Computed values

Zr3AlC2 MAX phase (P63/mmc), dilute Ca solute by r2SCAN meta-GGA (remark: it replaces Al) → solution energy E_sol at solute saturation 1.19 eV, ΔV 7.4 Å³ per solute atom